r2SCAN+rVV10 run on O-terminated TiN(111) (1 ML of O on the sites of the next N layer, with H on one third of the O atoms), Hf atom (bonded to 4 Br, and to O of the surface) of intact adsorbed HfBr4, coverage 1.08 per nm² (remark: an idealized termination) finished: length of the shortest hafnium–bromine bond = 2.52 Å, d_max(Hf–Br) = 2.59 Å, distance from adsorbate Hf to the bonded surface O atom = 2.02 Å, vertical distance above the highest heavy atom of the adsorbate-free surface = 2.2 Å
r2SCAN+rVV10 run on dehydrated amorphous SiO2 with strained, exposed Si sites and 1.4 free OH/nm², Hf atom (bonded to 4 Br, and to O of the surface) of intact adsorbed HfBr4, coverage 0.69 per nm² (remark: one small patch, and a learned potential made the glass; the surface is metastable, as it has a lower form; at best metastable, as a reacted form is lower) finished: length of the shortest hafnium–bromine bond = 2.46 Å, d_max(Hf–Br) = 2.52 Å, distance from adsorbate Hf to the bonded surface O atom = 2.29 Å, vertical distance above the highest heavy atom of the adsorbate-free surface = 0.7 Å
r2SCAN+rVV10 run on amorphous Al2O3 with 7.2 OH per nm², Hf atom (bonded to 4 Br, and to 3 O of the surface) of intact adsorbed HfBr4, coverage 0.90 per nm² (remark: one small patch, and a learned potential made the glass; the surface is metastable, as it has a lower form; a bond of the surface opens) finished: length of the shortest hafnium–bromine bond = 2.54 Å, d_max(Hf–Br) = 2.72 Å, minimum Hf–O bond distance to the substrate = 2.19 Å, largest Hf(adsorbate)–O(surface) bond distance = 2.38 Å, vertical distance above the highest heavy atom of the adsorbate-free surface = 0.3 Å